r2SCAN+SOC gives the Sn(Sb) defect (site 3 of 3) in lanthanum iridium silver antimonide (La₂Ir₃AgSb₄) (C222, No. 21) (1 out of 12) (remark: doubtful: it includes the strain energy of another functional's geometry) a substitution energy E_sub of 0.29 eV.
PET-OMAD-S (machine-learned potential) predicts that Al substituting for Cd in Ag2CdSnSe4 (Pm) (1 in 4) has a substitution energy E_sub of -1.20 eV.